First-principles data

PBEsol ΔSCF on r2SCAN+rVV10 geometries run on Si(100)-(2×1), with one OH and one H on each dimer, and every OH on the same side of the row, surface O atom (bonded to H and Si, and to Al of the adsorbate; donating an H bond to O; level with the adsorbate-free surface's top heavy atom) beside intact adsorbed AlMeCl2, coverage 0.85 per nm² (remark: its lab check passed, but had no case like this; the surface is metastable, as it has a lower form) finished: BE(O 1s) relative to E_vac of the surface prior to adsorption (single-line experimental calibration) = 537.64 eV
LAK on r2SCAN geometries run on non-crystalline In–Ga–Zn oxide with [In]:[Ga]:[Zn] = 5:1:6, Zn atom (bonded to 4 O; 2.40 Å from the defect) at interstitial H (charge -1; as a hydroxyl; nearest metals Zn at 2.2 Å, Zn at 2.4 Å, In at 2.5 Å, Zn at 2.7 Å and In at 2.7 Å) (remark: such values missed their lab check; a learned potential made the glass; it may ionize in a larger cell; metals trap two of the electrons, and in HSE06 such forms are almost never as stable as charge +1) finished: ⁶⁷Zn quadrupolar coupling constant C_Q = -9.5 MHz
r2SCAN ΔSCF on HSE06 geometries run on SiO2 on diamond(111), Si atom (bonded to 4 O at 1.60 to 1.62 Å; 4.4 Å into the amorphous SiO2 from the interface) in a stack (remark: atoms' shifts narrowly missed their lab check; one small model of the interface; the frozen core made Si's shifts 12% too large in test molecules) finished: Si 2p core-level shift with respect to the mean binding energy in the a-SiO2 interior = -0.15 eV
ωB97M-V//ωB97X-D3(BJ) run on gaseous CrO2, name: chromium dioxide finished: electron affinity (adiabatic) = 2.50 eV